Computed values

When CsPa2RbTe6 (space group Fm-3m) is calculated with r2SCAN, the ρ_calc is 5.74 g/cm3, the decomposition energy (negative if stable) is 14 meV/atom and the atomisation energy per atom is 3.93 eV/atom. We ran r2SCAN on Ge3Ir4 (space group I-43d) (non-spin-polarized) and found that its cell volume per atom is 15.2 Å^3/atom. When CdCu3O12Tc4 (space group Im-3) is calculated with r2SCAN+U, the G is 88 GPa and the elastic modulus is 235 GPa. When 1T-CrSe2 is calculated with r2SCAN+rVV10, the ρ_calc is 5.74 g/cm3, the decomposition energy (negative if stable) is 43 meV/atom, the atomisation energy per atom is 3.70 eV/atom and the electronic density of states at the Fermi level N(EF) is 0.49 per eV per atom. We ran r2SCAN on a (11-2)-oriented Cr2Mn6Nb3Zr surface (space group Cm) and found that its surface energy is 2.48 J/m^2. When EuS6Ta2 (space group P-1) is calculated with r2SCAN, the ΔEf is -1.39 eV/atom. When Ba4Ir2MgO12Zn (space group P2_1/m) is calculated with r2SCAN, the ρ_calc is 7.34 g/cm3, the decomposition energy (negative if stable) is 24 meV/atom and the atomisation energy per atom is 5.12 eV/atom. We ran r2SCAN on Ga3O3Sc (space group P-4m2) and found that its ρ_calc is 5.24 g/cm3, its decomposition energy (negative if stable) is 190 meV/atom, its atomisation energy per atom is 4.96 eV/atom and its electronic density of states at the Fermi level N(EF) is 0.10 per eV per atom. When a (111)-oriented O2Te surface (space group P2_1/c) is calculated with r2SCAN+D4 (remark: perhaps lowered by a distortion), the surface energy is 0.48 J/m^2. We ran r2SCAN+rVV10 on Co2RuSb4 (space group P2_1/c) and found that its maximum magnetic moment on an individual atom is 0.68 Bohr magnetons, its μ_0M_s is 0.01 T and its unsigned degree of spin polarisation at EF is 10 %. When Co2InTi (space group Fm-3m) is calculated with PBEsol, the net magnetization is 0.26 μB/atom. When B2HfO6V (space group R-3) is calculated with r2SCAN+U, the bulk elastic modulus is 161 GPa. When TlFeTe2 (space group I-4m2) is calculated with HSE06, the computed Eg^dir is 0.95 eV and the computed band gap with SOC is 0.59 eV. When TlFeTe2 (phase not stated) is measured, the band gap is 0.42 eV (electrical conductivity vs temperature). We ran r2SCAN on O4ReRu (space group P2_1) and found that its maximum magnetic moment on an individual atom is 0.25 Bohr magnetons, its μ_0M_s is 0.00 T, its unsigned degree of spin polarisation at EF is 0.00 % and its energetic preference for ferromagnetism over the lowest-lying alternative ordering is -15 meV per magnetic atom. When Ga2S5SrZn (space group Cm) is calculated with r2SCAN, the ρ_calc is 3.59 g/cm3, the decomposition energy (negative if stable) is 47 meV/atom and the atomisation energy per atom is 3.88 eV/atom. When Ag2As2BeCs2 (space group C2/m) is calculated with r2SCAN, the ΔEf is -0.36 eV/atom. We ran r2SCAN+U on F4NiV (space group P2_12_12) and found that its net magnetization is 0.00 μB/atom. We ran r2SCAN+rVV10 on MgMn2Te3 (space group Cmc2_1) and found that its maximum magnetic moment on an individual atom is 4.36 Bohr magnetons, its μ_0M_s is 0.00 T and its energetic preference for ferromagnetism over the lowest-lying alternative ordering is -68 meV per magnetic atom. We ran r2SCAN+U+rVV10 on Ta2MoO7 (space group C2/c) (remark: the magnetic order is undecided) and found that its net magnetization is 0.20 μB/atom. When GeMnO6Si (space group Pmn2_1) is calculated with r2SCAN+U, the bulk elastic modulus is 271 GPa. We ran r2SCAN+rVV10 on AlCrFeScTe6 (space group Cm) and found that its computed Eg^dir is 0.63 eV. We ran r2SCAN+U on AlFeLi2Mn4O8 (space group Cc) and found that its G is 35 GPa and its elastic modulus is 93 GPa. We ran r2SCAN on CaCoCrSe6V (space group C2) and found that its cell volume per atom is 22.9 Å^3/atom. When CaCu3MnO12Tc3 (space group R-3) is calculated with r2SCAN+U, the bulk elastic modulus is 209 GPa.